Simulation summary

| crystal | case | functional | remark | binding energy (positive if bound) relative to interstitial H 9.1 Å into the In0.5Ga0.5As (Fermi level at the VBM of In0.5Ga0.5As) [eV] | binding energy (positive if bound) relative to interstitial H 9.1 Å into the In0.5Ga0.5As (Fermi level at mid-gap of In0.5Ga0.5As) [eV] | binding energy (positive if bound) relative to interstitial H 9.1 Å into the In0.5Ga0.5As (Fermi level at the CBM of In0.5Ga0.5As) [eV] |
|---|---|---|---|---|---|---|
| As dangling bond (backed by one As, one Ga and one In) with added H near the interface of Al2O3 on As-terminated In0.5Ga0.5As(001) | bottom As-terminated (001) In0.5Ga0.5As/Al2O3 interface #2, site 1.3 Å into In0.5Ga0.5As | r2SCAN | one site in one model; a lower structure may be missing; not checked against measurements | 1.08 | 1.08 | 1.08 |